Calculated properties

[r²SCAN] Ba2 O5 Zr2 [P4/mmm]: theoretical density = 6.07 g/cm3, decomposition energy (negative if stable) = 96 meV per atom, E_coh = 6.52 eV/atom, Fermi-level density of states = 0.06 per eV per atom
[GGA-PBEsol] V3O [C2/m]: theoretical density = 6.43 g/cm3, decomposition energy (negative if stable) = 20 meV per atom, Fermi-level density of states = 0.48 per eV per atom
[r²SCAN+rVV10] Br12 Hf2 Si1 Zr4 [P-1]: theoretical density = 5.54 g/cm3, decomposition energy (negative if stable) = 102 meV per atom, E_coh = 4.55 eV/atom
[r²SCAN] Cr1 Rh1 Te2 [P-3m1]: theoretical density = 7.93 g/cm3, decomposition energy (negative if stable) = 96 meV per atom, E_coh = 3.68 eV/atom, Fermi-level density of states = 0.62 per eV per atom
[GGA-PBEsol] Co1 Nb1 Si1 [Pnma]: theoretical density = 7.64 g/cm3, decomposition energy (negative if stable) = -101 meV per atom, Fermi-level density of states = 0.28 per eV per atom
[r²SCAN] Mn3 N4 Sc1 [I4/mmm]: theoretical density = 5.62 g/cm3, decomposition energy (negative if stable) = 31 meV per atom, E_coh = 5.06 eV/atom, Fermi-level density of states = 0.23 per eV per atom
[r²SCAN] As3 Ge1 Hf4 S3 Se1 Si8 Ta4 [P4mm]: theoretical density = 8.94 g/cm3, E_coh = 5.79 eV/atom, Fermi-level density of states = 0.212 per eV per atom
[r²SCAN] Nb1 O6 V2 [P21]: theoretical density = 5.08 g/cm3, decomposition energy (negative if stable) = -18 meV per atom, E_coh = 6.42 eV/atom, Fermi-level density of states = 0.04 per eV per atom
[r²SCAN+rVV10] Cu2CdSnPo4 [I-42m]: theoretical density = 7.56 g/cm3, decomposition energy (negative if stable) = 88 meV per atom, E_coh = 2.88 eV/atom, Fermi-level density of states = 0.06 per eV per atom